Computed values

| formula | case | functional | remark | net growth per cycle of molybdenum at a deposition temperature of 200 °C [atoms/nm²] | net growth per cycle of molybdenum at a deposition temperature of 300 °C [atoms/nm²] | net growth per cycle of molybdenum at a deposition temperature of 400 °C [atoms/nm²] |
|---|---|---|---|---|---|---|
| thermal (plasma-free) ALD of Mo on Mo(111), MoF6 + H2 chemistry | doses: 10 Pa for 2 s then 100 Pa for 10 s, with 5 s purges | a mean-field microkinetic model on optB88-vdW//rev-vdW-DF2 (worse than guessing on published processes) | this model missed its lab check; saturation is unsure, as dense layers rebuild the surface; etching; that may be false, as this functional puts deposition too far uphill | -3.7 | -3.6 | -4.0 |